Within HISS, Cd3SnS4 (cadmium tin sulfide) (P4/mmm, #123) is found to have a density of states within about 0.2 eV of the Fermi level of 0.060 states/eV per atom.
Within PET-OMat-S (machine-learned potential), TiPt6Si4 (titanium platinum silicide) (P-6m2, #187) is found to have a formation energy of -0.69 eV per atom.
Within DFT (PBEsol), TiSi4C5 (P3m1, #156) is found to have an electron effective mass of 1.17 electron masses.
intermetallic Nb6NiGa (Pm-3, #200) was studied in DFT-LDA, where its density of states within about 0.2 eV of the Fermi level equals 1.454 states/eV per atom.
Within r2SCAN meta-GGA, MgPb3SeSTe2 (Pm, #6) (remark: without LO-TO splitting) is found to have a highest zone-center phonon of 277 cm⁻¹.
Within DFT (PBEsol), CoIrSb2Te2 (P2_1, #4) is found to have a volume of 20.8 Å³ per atom.
Within PET-MAD-S 1.6+D3(BJ) (machine-learned potential), ordered PSeBr0.75Cl0.25 (Cm, #8) (remark: without LO-TO splitting) is found to have a highest zone-center phonon of 437 cm⁻¹.
intermetallic MgAg2Cu (I4/mmm, #139) was studied in HSE06 hybrid DFT (remark: without LO-TO splitting), where its highest zone-center phonon equals 250 cm⁻¹.
In2Al5As6P (R3m, #160) was studied in DFT-LDA, where its hole mass (harmonic mean over directions) equals 0.241 m_e.
PbSiO4 (P2/c, #13) was studied in r2SCAN meta-GGA, where its formation energy equals -1.85 eV per atom.
Within DFT-LDA, AlB2-type MgB2 (P6/mmm) is found to have a lowest optical phonon at the zone centre (negative if imaginary) of 347.8 cm⁻¹.
zinc-blende CdSe (F-43m) (+3% biaxial strain in the (111) plane, other dimensions held) was studied in PBE0, where its calculated smallest direct gap equals 1.661 eV. In experiments on unstrained CdSe (sphalerite, F-43m), the band gap is 1.7 eV (300 K, direct).